Calculated properties

According to r2SCAN+rVV10, a shorted capacitor of polar (Pca21) Hf0.5Zr0.5O2 (111) between Ru(0001) electrodes (6 cation planes thick, ordered alloy, hcp Ru strained to fit the film, abrupt single-domain model, polarization counted from cubic fluorite, polarized from bottom to top, with one added O atom in the bottom electrode, one per 45 Å², neutral cell, planes counted from the interface that the polarization points away from) (remark: not checked against measurements) has a density of states at the Fermi level in cation plane 1 of 0.039 per eV per cation, a density of states at the Fermi level in cation plane 2 of 0.0020 per eV per cation, a density of states at the Fermi level in cation plane 3 of 0.00011 per eV per cation, a density of states at the Fermi level in cation plane 4 of 0.00029 per eV per cation, a density of states at the Fermi level in cation plane 5 of 0.0058 per eV per cation and a density of states at the Fermi level in cation plane 6 of 0.11 per eV per cation.
According to r2SCAN+rVV10, a shorted capacitor of polar (Pca21) Hf0.5Zr0.5O2 (001) between Mo(110) electrodes (8 cation planes thick, ordered alloy, bcc Mo strained to fit the film, abrupt single-domain model, polarization counted from cubic fluorite, with 1/2 O removed for each outermost cation at its top interface, polarized toward the top interface, planes counted from the interface that the polarization points away from) (remark: not checked against measurements) has a density of states at the Fermi level in cation plane 1 of 0.11 per eV per cation, a density of states at the Fermi level in cation plane 2 of 0.0070 per eV per cation, a density of states at the Fermi level in cation plane 3 of 0.00037 per eV per cation, a density of states at the Fermi level in cation plane 4 of 4.3e-05 per eV per cation, a density of states at the Fermi level in cation plane 5 of 0.00015 per eV per cation and a density of states at the Fermi level in cation plane 6 of 0.0024 per eV per cation.